DFT results

formula & space group & method & result \\
\hline
Ga3Pt4IrLa2 & P-4m2, no. 115 & r2SCAN meta-GGA & crystal density 12.6 g/cm3 \\
Sc3PS2 & Immm, no. 71 & r2SCAN meta-GGA & K0 103 GPa \\
ScP2S6 & R3 & r2SCAN+rVV10 & mean atomic volume 23 Å³/atom \\
InPt2Ca2Ge3 & Cm, no. 8 & r2SCAN meta-GGA & C11 82.7 GPa; C12 57.8 GPa; C13 26.7 GPa; C22 159 GPa; C23 93.6 GPa; C33 111 GPa \\